Computed values

phosphosilicate glass (P/Si molar ratio 0.125, simulated as Si32P4O74), reaction Si-O + H2S → Si-SH + H-O of one molecule with one Si-O bond, at one 1.61 Å bond picked as typical, with the attacked Si bonded to 4 O, and the leaving O to 2 Si at an angle of 158° to the bond
functional: transition-state theory on r2SCAN+rVV10
remark: not checked against measurements; the glass is a bond-switching model; may be several orders of magnitude too high; no tunnelling or back reaction
log10 of the rate constant in s⁻¹ (once the molecule is beside the bond, 25 °C): -31.3
log10 of the rate per bond in s⁻¹ (in equilibrium with the gas at 1 bar, 25 °C): -36.1

β-Si3N4(0001) with 6.0 NH2/nm² and 6.0 NH/nm², band of the rock of NH2 bonded to Si (2 modes per cell) at the reacting site after the step N-H* + Mo(NtBu)2(NMe2)2 → N-Mo(NtBu)2(NMe2)* + HNMe2, 1.5 nm² cell
functional: r2SCAN+rVV10
remark: such values missed their lab check in r2SCAN+rVV10; the product may have lower forms
harmonic wavenumber of the band's lowest mode: 899 cm-1
harmonic wavenumber of the band's highest mode: 923 cm-1

clean m-HfO2(-111), C atom (bonded to H, O and 2 C) of intact adsorbed AlMe2(OiPr), coverage 0.76 per nm²
functional: PBEsol ΔSCF on r2SCAN+rVV10 geometries
remark: not checked against measurements
core-level C 1s binding-energy shift (relative to C bonded to H, O and 2 C in gaseous AlMe2(OiPr)): -0.13 eV

polar orthorhombic (Pca2_1) Hf0.5Zr0.5O2, Gd on 6.25% of cation sites, Si on 3.12% of cation sites, compensating O vacancies on 1.56% of O sites, stress-free, one quasi-random Zr15Hf14Gd2SiO63 cell
functional: DFT-HSE06
remark: not checked against measurements
mean optical permittivity: 4.45

Co (space group P63/mmc), in uniaxial strain normal to (0001), lateral lattice held
functional: DFT-PBEsol
remark: past the first instability in PBEsol
volume change (at 30% tensile strain): 30.0 %

non-crystalline In–Ga–Zn oxide with [In]:[Ga]:[Zn] = 2:3:1, In atom (bonded to 5 O at 2.01 to 2.58 Å), defect-free, quenched sample 8
functional: HSE06 on r2SCAN geometries
remark: such values missed their lab check, which had only other elements; a learned potential made the glass
quadrupole coupling C_Q of ¹¹⁵In: -306 MHz

bare TiSi2 (001) substrate (C54 phase), C atom (bonded to 3 H and Si; one of 3 alike) of intact adsorbed SiMe3(OMe), coverage 0.64 per nm²
functional: r2SCAN ΔSCF on r2SCAN+rVV10 geometries
remark: not checked against measurements; the thin slab distorts; the surface is metastable, as it has a lower form; at best metastable, as a reacted form is lower; a bond of the surface opens; the hole is probably overscreened in this small cell
core-level C 1s binding-energy shift (relative to C bonded to 3 H and Si in gaseous SiMe3(OMe), after adding the adsorbate-free surface's work function): -1.10 eV
final-state (screening) part of the C 1s shift (relative to C bonded to 3 H and Si in gaseous SiMe3(OMe), after adding the adsorbate-free surface's work function): -2.01 eV

reaction Ru(chd)(CO)3* + O* → Ru(CO)3* + cyclo[CH(O)CH2CH2CHCHCH]* on Ru(10-11), chd: 1,3-cyclohexadiene
functional: r2SCAN+rVV10//rev-vdW-DF2
remark: the same calculation in rev-vdW-DF2 missed its lab check; only an estimate, as no saddle converged
activation barrier from the separately adsorbed reactants: 2.30 eV